Computed values

Task: estimate the r2SCAN meta-GGA result for AlAs (F-43m) with Te replacing 1.56% of the As atoms (3.4×10²⁰ cm⁻³) (non-SOC calculation, ordered array of neutral impurities, host at its undoped r2SCAN lattice constants) (remark: the same calculation in HSE06 missed its lab check).
Answer: calculated bandgap shift of the undoped host with the same number of added electrons and a uniform compensating background -0.005 eV, optical mass m_opt with the donors replaced by host atoms and jellium at the same free-electron count 0.376 mₑ and Drude plasma frequency of the pristine host with the same electron concentration and a uniform compensating background 1.12 eV